SevenNet-0 (machine-learned potential) predicts that Bi2FeAlO6 (R3) (-1.2% uniaxial deformation along [1-100]) (remark: not the ground state) has a volume of 11.9 Å³/atom.
DFT (PBE) predicts that indium fluoride (Pm-3m) (biaxially strained by -3% in the (110) plane, cell otherwise fixed) has a mean distance to the nearest neighbour of 2.049 Å, a shortest distance from In to its first shell of neighbours of 2.034 Å and a longest distance from In to its first shell of neighbours of 2.065 Å.
PET-OMat-S (machine-learned potential) gives RuSi2 (Fm-3m) (remark: without LO-TO splitting) a highest zone-center phonon of 290 cm-1.
DFT (PBE) predicts that an atomically thin sheet of platinum disulfide has an ionization potential of 6.37 eV.
DFT (PBE) predicts that K3NiSn4 (Pmmn) has a volume of 35.5 Å³/atom.
DFT (r2SCAN) gives Mg3Al2O6 (R3m) (remark: doubtful: it includes the strain energy of another functional's geometry) a formation energy of -3.05 eV/atom.
SCAN gives simple cubic arsenic a density of states within about 0.2 eV of the Fermi level of 0.394 states/eV per atom.
DFT (PBE) gives ScGe2TaO6 (P4/mmm) an electron effective mass of 0.25 m_e.
DFT (LDA) predicts that Li2TaNbO6 (R3) has a calculated smallest direct gap of 3.490 eV.
DFT (PBEsol) gives Sr2HfZrO6 (I4/m) a volume of 13.6 Å³/atom.
PBE+D3(BJ) gives Mg2PBr (R3m) (keeping the Mg2AsBr lattice) a shear modulus (Hill average) of 11.84 GPa, a Young's modulus (Hill average) of 30.57 GPa, an elastic constant C11 of 57.70 GPa, an elastic constant C12 of 26.73 GPa and an elastic constant C13 of 10.60 GPa.
DFT (PBE) gives MoPtS4 (P2/m) a density of states within about 0.2 eV of the Fermi level of 0.557 states/eV per atom.
DFT (PBEsol) gives LuNbSe6 (Pm) (external pressure of 2 GPa) a calculated band gap of 0.00 eV.
DFT (PBEsol) predicts that AgMnO2 (P6_3/mmc) (remark: not the ground state; doubtful: the run may have ended in a false, metastable or unconverged electronic or spin state) has a density of 6.726 g/cm³, a mean distance to the nearest neighbour of 2.021 Å, a lattice constant a of 2.996 Å, a lattice constant c of 12.38 Å and a mean distance from the Mn site to its 6 nearest neighbours of 1.995 Å.
vdW-DF-C09 predicts that Fe2PdNi (P4/mmm) (+3% biaxial strain in the (001) plane) has a density of states within about 0.2 eV of the Fermi level of 0.698 states/eV per atom, a mean Fermi velocity of 4.353 10⁵ m/s, a spin polarisation near the Fermi level of -57.17 % and a largest spin moment on one atom of 2.821 μB.
PET-OMat-S (machine-learned potential) predicts that MoSiC2 (P6_3mc) has an elastic constant C44 of 56.24 GPa, a Poisson's ratio (Hill average) of 0.334, a longitudinal speed of sound in a polycrystal of 7.505 km/s, a transverse speed of sound in a polycrystal of 3.744 km/s and an elastic Debye temperature of 552.2 K.